{"formula": "wurtzite GaN", "sg": "P63mc", "case": "Au on Ga's site, charge -1, spin 1/2, about C3v symmetry, nucleus: Ga with 4 N at 1.92 to 1.96 Å, 3.21 Å from the atom with the most spin, mean of 3 alike", "xc": "r2SCAN on HSE06 geometries", "remark": "the isotropic part lacks core polarization; in a test radical the isotropic part was over 25% off the all-electron value", "Fermi contact term for ⁶⁹Ga [MHz]": -49.3, "anisotropic part (A∥ − a_iso)/2 of the ⁶⁹Ga hyperfine interaction [MHz]": 1.12}